First-principles data

Task: estimate the r2SCAN+rVV10 result for wurtzite Al0.75Sc0.25N with 16.7% In on the cation sublattice (fully relaxed, one Al28Sc12In8N48 SQS, uniform switching through the layered hexagonal (P6_3/mmc) structure).
Answer: transition-state cell volume normalized per cation site 22.88 Å^3, c/a at the transition state 1.272 and calculated energy gap (at the transition state) 2.44 eV

Task: estimate the r2SCAN+rVV10 result for wurtzite Zn0.67Mg0.33O with Ce on 4.17% of the cation sites and compensating vacancies on 4.17% of the cation sites (stress-free, one quasi-random Zn28Mg16Ce2O48 cell).
Answer: crystal volume per cation-sublattice site 23.67 Å^3, c/a ratio 1.537 and u_avg (wurtzite internal parameter) 0.4046

Q: What does r2SCAN+rVV10 give for Ga0.75Sc0.25N (wurtzite), O content 6.25% of anion sites, compensating cation vacancies 2.08% of cation sites (no applied stress, one SQS realization with cell contents Ga35Sc12N45O3)?
A: The crystal volume per cation-sublattice site is 23.99 Å^3, the c/a ratio is 1.589 and the u_avg (wurtzite internal parameter) is 0.3844.

Task: estimate the r2SCAN+rVV10 result for wurtzite-structure GaN containing 16.7 at.% zinc and 16.7 at.% silicon relative to total cations (no applied stress, one SQS realization with cell contents Ga32Zn8Si8N48).
Answer: crystal volume per cation-sublattice site 22.01 Å^3, c/a ratio 1.629 and u_avg (wurtzite internal parameter) 0.3763

Task: estimate the r2SCAN+rVV10 result for non-polar orthorhombic (Pbcn) HfO2 with Ge on 37.5% of the cation sites (stress-free, one quasi-random Hf20Ge12O64 cell).
Answer: crystal volume per cation-sublattice site 32.20 Å^3

Q: What does r2SCAN+rVV10 give for wz-AlN:Sc (33.3 at.% of cations) with Sc in unbroken [0001] columns (Al32Sc16N48 cell relaxed to zero stress, P reversal in 48 f.u., lowest-energy path obtained with no constraints imposed)?
A: The transition-state cell volume normalized per cation site is 23.28 Å^3, the c/a at the transition state is 1.519 and the calculated energy gap (at the transition state) is 3.07 eV.

Task: estimate the r2SCAN+rVV10 result for polar orthorhombic (Pca21) HfO2 with Sb on 18.8% of the cation sites and compensating vacancies on 4.69% of the O sites (stress-free, one quasi-random Hf26Sb6O61 cell, uniform polarization reversal with the polar and spacer layers swapping roles) (remark: another path to the same state is lower).
Answer: transition-state cell volume normalized per cation site 35.29 Å^3 and calculated energy gap (at the transition state) 2.97 eV

Q: What does r2SCAN+rVV10 give for HfO2 in space group Pca2₁ (No. 29) (in-plane lattice fixed to the polar phase's (111) plane at -2% biaxial strain, most stable orientation of this phase)?
A: The crystal volume per cation-sublattice site is 32.32 Å^3 and the (σxx + σyy)/2 with z along the plane normal, tensile positive is -9.1 GPa.

Q: What does r2SCAN+rVV10 give for wurtzite GaN with Lu on 16.7% of the cation sites ((0001) film at +2% biaxial strain, one quasi-random Ga40Lu8N48 cell, lowest unconstrained path found for polarization reversal in 48 formula units)?
A: The transition-state cell volume normalized per cation site is 24.88 Å^3, the c/a at the transition state is 1.555 and the calculated energy gap (at the transition state) is 1.90 eV.

Task: estimate the r2SCAN+rVV10 result for w-Al0.75Sc0.25N with 8.33% P on the anion sublattice (σ = 0, Al36Sc12P4N44 SQS (one configuration), lowest path found for P reversal of 48 f.u., no constraint on the path).
Answer: transition-state cell volume normalized per cation site 23.88 Å^3, c/a at the transition state 1.528 and calculated energy gap (at the transition state) 2.12 eV

Task: estimate the r2SCAN+rVV10 result for the tetragonal P42/nmc phase of Hf0.5Zr0.5O2 with 3.12% of the O sublattice left vacant without charge compensation (εxx = εyy = 0% referred to the polar phase's (001) plane, this phase's own lowest-energy orientation, one SQS realization, Hf16Zr16O62).
Answer: crystal volume per cation-sublattice site 33.42 Å^3 and (σxx + σyy)/2 with z along the plane normal, tensile positive 1.4 GPa

Q: What does r2SCAN+rVV10 give for wurtzite Al0.83Sc0.17N with 16.7% Lu on the cation sublattice (σ = 0, Al32Sc8Lu8N48 SQS (one configuration), lowest path found for P reversal of 48 f.u., no constraint on the path)?
A: The transition-state cell volume normalized per cation site is 23.98 Å^3, the c/a at the transition state is 1.536 and the calculated energy gap (at the transition state) is 3.16 eV.

Task: estimate the r2SCAN+rVV10 result for zincblende AlN with 8.33% of the cations replaced by Ca and 8.33% of the anions by O (no applied stress, one SQS realization with cell contents Al44Ca4N44O4).
Answer: crystal volume per cation-sublattice site 21.65 Å^3

Q: What does r2SCAN+rVV10 give for polar orthorhombic (Pca21) HfO2 with Si on 6.25% of the cation sites and uncompensated vacancies on 3.12% of the O sites (stress-free, one quasi-random Hf30Si2O62 cell)?
A: The crystal volume per cation-sublattice site is 32.48 Å^3 and the mean polar shift of the anions from ideal fluorite positions is 0.258 Å.

Task: estimate the r2SCAN+rVV10 result for the polar Pca2₁ phase of ZrO2 with 12.5 cat.% Ga and compensating vacancies on 3.12% of O sites (no applied stress, one SQS realization with cell contents Zr28Ga4O62) (remark: the polar phase is strongly distorted).
Answer: crystal volume per cation-sublattice site 33.68 Å^3 and mean polar shift of the anions from ideal fluorite positions 0.176 Å

Task: estimate the r2SCAN+rVV10 result for charge-compensated La/Si co-doped polar orthorhombic HfO2 (Pca2_1) with La on 6.25% and Si on 3.12% of cation sites and vacancies on 1.56% of O sites (no applied stress, one SQS realization with cell contents Hf29La2SiO63) (remark: a more distorted form of the stress-free polar phase is lower).
Answer: crystal volume per cation-sublattice site 33.91 Å^3 and mean polar shift of the anions from ideal fluorite positions 0.243 Å

Q: What does r2SCAN+rVV10 give for the polar Pca2₁ phase of ZrO2 with 12.5 cat.% Lu and compensating vacancies on 3.12% of O sites (zero stress, single Zr28Lu4O62 SQS, homogeneous polarization switching via the tetragonal phase)?
A: The transition-state cell volume normalized per cation site is 34.20 Å^3 and the calculated energy gap (at the transition state) is 4.11 eV.

Q: What does r2SCAN+rVV10 give for charge-compensated Y/Ti co-doped polar orthorhombic Hf0.5Zr0.5O2 (Pca2_1) with Y on 6.25% and Ti on 3.12% of cation sites and vacancies on 1.56% of O sites (no applied stress, one SQS realization with cell contents Zr15Hf14Y2TiO63)?
A: The crystal volume per cation-sublattice site is 33.79 Å^3 and the mean polar shift of the anions from ideal fluorite positions is 0.264 Å.

Q: What does r2SCAN+rVV10 give for wz-AlN:Sc (16.7 at.% of cations) with Sc in unbroken [0001] columns (Al40Sc8N48 cell relaxed to zero stress, P reversal in 48 f.u., lowest-energy path obtained with no constraints imposed)?
A: The transition-state cell volume normalized per cation site is 22.17 Å^3, the c/a at the transition state is 1.566 and the calculated energy gap (at the transition state) is 3.44 eV.

Q: What does r2SCAN+rVV10 give for Al-doped ferroelectric HfO2 (Pca21, 6.25% cation substitution, 1.56% of O sites vacant for charge compensation) with dopants filling adjacent (001) cation planes one after another (fully relaxed Hf30Al2O63 supercell)?
A: The crystal volume per cation-sublattice site is 32.88 Å^3 and the mean polar shift of the anions from ideal fluorite positions is 0.256 Å.

Q: What does r2SCAN+rVV10 give for antipolar orthorhombic (Pbca) ZrO2 with Er on 12.5% of the cation sites and compensating vacancies on 3.12% of the O sites (stress-free, one quasi-random Zr28Er4O62 cell)?
A: The crystal volume per cation-sublattice site is 34.35 Å^3.

Q: What does r2SCAN+rVV10 give for non-polar orthorhombic (Pbcn) HfO2 with Ta on 12.5% of the cation sites and N on 6.25% of the anion sites (stress-free, one quasi-random Hf28Ta4O60N4 cell)?
A: The crystal volume per cation-sublattice site is 36.17 Å^3.

Task: estimate the r2SCAN+rVV10 result for tetragonal (P42/nmc) HfO2 with La on 12.5% of the cation sites, Ti on 6.25% of the cation sites and compensating vacancies on 3.12% of the O sites (stress-free, one quasi-random Hf26La4Ti2O62 cell) (remark: the tetragonal cell is distorted, and is tetragonal only on average).
Answer: crystal volume per cation-sublattice site 34.10 Å^3

Q: What does r2SCAN+rVV10 give for polar orthorhombic (Pca21) ZrO2 with Y on 6.25% of the cation sites and compensating vacancies on 1.56% of the O sites (clamped to the polar phase's (001) plane at +3% biaxial strain, in its own lowest orientation, one quasi-random Zr30Y2O63 cell)?
A: The crystal volume per cation-sublattice site is 35.45 Å^3 and the (σxx + σyy)/2 with z along the plane normal, tensile positive is 8.2 GPa.